Simulation summary

| crystal | symmetry | system | method | remark | surface formation energy [J m⁻²] |
|---|---|---|---|---|---|
| Au2AgPd | P-6m2 | (11-20) surface plane, 8.7 Å thick film | r2SCAN | doubtful: it includes the strain energy of another functional's geometry | 1.22 |
| rock-salt MgS | Fm-3m | (001) surface, 12.9 Å film | PET-OMat-S (machine-learned potential) | - | 0.39 |
| Pb4S3Se | R-3m | (10-10) surface, 6.2 Å film | revPBE | doubtful: it includes the strain energy of another functional's geometry | 0.36 |
| HfZrC2 | P4/mmm | (110) surface plane, 4.7 Å thick film | r2SCAN | - | 1.85 |
| MoP | P-6m2 | (11-20) surface, 9.6 Å film | RPBE | doubtful: it includes the strain energy of another functional's geometry | 2.21 |
| L11 CuNi | R-3m | (11-20) surface, 7.4 Å film | PBE | doubtful: it includes the strain energy of another functional's geometry | 1.99 |
| RuCo | P-3m1 | (10-10) surface plane, 6.9 Å thick film | PBE | - | 2.41 |
| AuCuSn2 | P-3m1 | (10-10) surface plane, 11.0 Å thick film | r2SCAN+rVV10+SOC | doubtful: it includes the strain energy of another functional's geometry | 0.97 |